How well do first-principles methods describe CaHg2 (P6/mmm)?

### Lattice constant c
| source | value | notes |
|---|---|---|
| experiment | 3.573 Å | AlB2 type |
| r²SCAN | 3.615 Å | calculated |

### Lattice constant a
| source | value | notes |
|---|---|---|
| experiment | 4.887 Å | AlB2 type |
| r²SCAN | 4.924 Å | calculated |